At the r2SCAN meta-GGA level, the hcp Ru(0001) / 7.3 N atoms per nm² / CsCl-type NiAl(110) junction (listed from the bottom up, matched at 13:7 surface cells, strained by up to 1.1%, close-packed rows parallel) (remark: an idealized interface; a lower structure may exist) shows a mean Bader net charge q of the N atoms in the interfacial layer of -1.82 e, a min. N-Al interatomic distance, d<sub>min</sub> of 1.90 Å, a min. N-Ni interatomic distance, d<sub>min</sub> of 1.86 Å and a min. N-Ru interatomic distance, d<sub>min</sub> of 1.99 Å.
According to r2SCAN meta-GGA, the MnP-type NiSi(010) / about 5 Å of melt-quenched TiN / MnP-type NiSi(010) junction (the lowest in energy of 3 small samples, listed from the bottom up, close-packed rows parallel) (remark: a learned potential made the glass; the film has reacted with the leads) has a mean Bader net charge q of the N atoms in the interfacial layer of -1.74 e and a mean Bader net charge q of the Ti atoms in the interfacial layer of 1.71 e.
According to r2SCAN meta-GGA, the NiAl(110)/N/NiAl(110) sandwich (CsCl-type NiAl, 12.1 N atoms per nm²) (listed from the bottom up, close-packed rows parallel) (remark: an idealized interface; a lower structure may exist) has a mean Bader net charge q of the N atoms in the interfacial layer of -2.44 e, a min. N-Al interatomic distance, d<sub>min</sub> of 1.84 Å and a min. N-Ni interatomic distance, d<sub>min</sub> of 1.96 Å.
According to r2SCAN meta-GGA, the bcc W(110)/N (7 atoms/nm²)/bcc W(110) interface (listed from the bottom up, close-packed rows parallel) (remark: an idealized interface) has a mean Bader net charge q of the N atoms in the interfacial layer of -1.62 e and a min. N-W interatomic distance, d<sub>min</sub> of 2.06 Å.
At the r2SCAN meta-GGA level, a junction of two Si-terminated CaF2-type NiSi<sub>2</sub>(111) electrodes separated by a layer of N with an areal density of 8 atoms nm⁻² (listed from the bottom up, close-packed rows parallel, the two leads twinned) (remark: an idealized interface; a lower structure may exist) shows a mean Bader net charge q of the N atoms in the interfacial layer of -2.37 e, a min. N-Si interatomic distance, d<sub>min</sub> of 1.71 Å and a min. N-Ni interatomic distance, d<sub>min</sub> of 2.74 Å.
At the r2SCAN meta-GGA level, the Si-terminated fluorite CoSi2(111) / about 5 Å of melt-quenched TaN / Si-terminated fluorite CoSi2(111) junction (the lowest in energy of 3 small samples, listed from the bottom up, close-packed rows parallel, the two leads aligned) (remark: a learned potential made the glass; the film has reacted with the leads) shows a mean Bader net charge q of the N atoms in the interfacial layer of -1.78 e and a mean Bader net charge q of the Ta atoms in the interfacial layer of 1.78 e.
According to r2SCAN meta-GGA, the bcc Mo(110)/N (12.5 atoms/nm²)/bcc Mo(110) interface (listed from the bottom up, close-packed rows parallel) (remark: an idealized interface) has a mean Bader net charge q of the N atoms in the interfacial layer of -1.43 e and a min. N-Mo interatomic distance, d<sub>min</sub> of 2.10 Å.
According to r2SCAN meta-GGA, fcc Rh(111) / ≈10 Å melt-quenched a-TaN / fcc Rh(111) (the lowest in energy of 3 small samples, listed from the bottom up, close-packed rows parallel, the two leads twinned) (remark: a learned potential made the glass; the film is partly ordered) has a mean Bader net charge q of the N atoms in the interfacial layer of -1.66 e and a mean Bader net charge q of the Ta atoms in the interfacial layer of 1.93 e.